Formula; Symmetry; Case; Theory; Remark; Result
Sn5Si7 (tin silicide); Cm; biaxially strained by -1% in the (001) plane; r2SCAN meta-GGA; -; "longest distance from Si to its first shell of neighbours 2.621 Å; strain normal to the (001) plane 0.553 %"
ScY2N3 (scandium yttrium nitride); P-3m1; -; MACE-MPA-0 (machine-learned potential); -; volume 13.7 Å³ per atom
intermetallic In3AuSn; Cm; biaxially strained by -1.2% in the (001) plane; DFT (PBEsol); -; volume 23.8 Å³ per atom
SrPbHf2O6 (strontium lead hafnium oxide); Pmm2; -; DFT (PBE); doubtful; hole mass (harmonic mean over directions) 1.768 m_e
2H-WSe2; P63/mmc; -0.75% biaxial strain in the (0001) plane; GFN1-xTB (tight binding); -; lowest optical phonon at the zone centre (negative if imaginary) 24.25 cm⁻¹
ZrTi5N6; C2/m; +1% uniaxial strain along [100]; DFT-LDA; -; density of states within about 0.4 eV of the Fermi level 0.412 states/eV per atom
Sn2GeC; P3m1; -; PET-MAD-S 1.6 (machine-learned potential); -; elastic constant C44 33.40 GPa
ordered InSe0.5S0.5; R3m; -; DFT-LDA; -; mean electron mass 0.08 electron masses